DFT results

With optB88-vdW on rev-vdW-DF2 geometries, we obtain for an ordered monolayer of the phosphonic acid C7H9O3P (R-PO(OH)2 → RPO3H* + H*, R = benzyl, H* on a surface anion) on bare wurtzite ZnO(10-10) (3.98 molecules per nm², 2 per cell) (remark: not checked against measurements; protons moved, so the layer isn't quite the equation's product) a per-molecule reaction energy ΔEr (from the uncoated surface and gaseous reactant, ΔEr < 0 favorable) of -3.58 eV. Calculations on an ordered monolayer of the phosphonic acid C11H26NO3P (R-PO(OH)2 → RPO3H* + ½ H2, R = 11-aminoundecyl) on clean copper (111) surface (5.21 molecules per nm², 2 per cell) with r2SCAN+rVV10 on rev-vdW-DF2 geometries (remark: not checked against measurements) yield a per-molecule reaction energy ΔEr (from the uncoated surface and gaseous reactant, ΔEr < 0 favorable) of -2.59 eV and a surface work function prior to functionalisation of 4.95 eV. Calculations on an ordered monolayer of the carboxylic acid C11H5F17O2 (R-COOH → RCOO* + H*, R = 1H,1H,2H,2H-perfluorodecyl, H* on a surface anion) on pristine α-Al2O3(0001) (2.04 molecules per nm², 2 per cell) with BEEF-vdW on rev-vdW-DF2 geometries (remark: not checked against measurements; a surface atom has sunk, which raises the work function, and another form may be as low) yield a per-molecule reaction energy ΔEr (from the uncoated surface and gaseous reactant, ΔEr < 0 favorable) of -3.03 eV. Calculations on an ordered monolayer of the phosphonic acid C12H27O3P (R-PO(OH)2 → RPO3H* + H*, R = dodecyl, H* on a surface anion) on bare rutile TiO2(110) (2.61 molecules per nm², 1 per cell) with rev-vdW-DF2 (remark: not checked against measurements; sensitive to the slab's thickness) yield a per-molecule reaction energy ΔEr (from the uncoated surface and gaseous reactant, ΔEr < 0 favorable) of -3.48 eV and an energy change per unit area on reaction of the gas with the uncoated surface (negative if energy is released) of -9.1 eV/nm².